Calculated properties

As2 Zn1 in P4₃2₁2, (001) slab, film thickness 4.8 Å; r²SCAN; theoretical band-gap energy: 1.55 eV; vs expt.: bulk As2 Zn1 (P21/c): band gap 0.9 eV (298 K)
Ca2Ge3O8 in C2/m; GGA-PBEsol; electron effective mass: 0.38 m0
PtNiCu6 in C2/m, (010) surface, 7.3 Å film; r²SCAN (remark: doubtful); density of states N(E) averaged over approximately EF ± 0.2 eV: 0.478 states/eV per atom
Ir4 Ru1 Y5 in P4/mmm; HSE (remark: doubtful: it includes the strain energy of another functional's geometry); formation energy per atom: -0.83 eV/atom
In1 Zn1 Zr4 in C2/m, (110) slab, film thickness 14.5 Å; GGA-PBEsol; electron work function: 3.87 eV
Cu5 Ni1 in P3̄m1; r²SCAN+rVV10; net magnetic moment μ: 0.06 Bohr magnetons per atom
Au2 Nb1 in P6/mmm, (112̄0) slab, film thickness 9.2 Å; rev-vdW-DF2; theoretical band-gap energy: 0.00 eV
Ge1 Mg1 Sr1 in Pnma, (100) slab, film thickness 7.8 Å; HSE; ionization potential (IP): 3.49 eV
Ta2RuCo5 in Cmmm, Zr substituting for Ta, 1 in 8; r²SCAN+SOC; density of states N(E) averaged over approximately EF ± 0.4 eV: 0.968 states/eV per atom
As2 Cd2 O7 in P1̄; HSE; theoretical band-gap energy: 3.60 eV
GdFe2B2 in I4/mmm, (101) surface, 6.7 Å film; HSE; net magnetic moment μ: 2.20 Bohr magnetons per atom
ScAuGa in P-6m2, neutral Sc vacancy (site 1 of 2), 36-atom cell; r²SCAN+SOC (remark: doubtful); density of states N(E) averaged over approximately EF ± 0.4 eV: 0.419 states/eV per atom
TlCdFBr2 in P21/m, sheet, 2 layers; r²SCAN-L; theoretical minimum direct band gap: 3.518 eV
In8 S7 Se1 in R3m; r²SCAN+D3(BJ); electron effective mass: 0.17 m0
Co2 Ni1 Pd2 in I4mm; MACE-MPA-0 (machine-learned potential) (remark: without LO-TO splitting); ω_max(Γ): 232 cm^-1
Ir1 Lu6 O12 in R3̄; HISS; cell volume per atom: 12.7 Å3/atom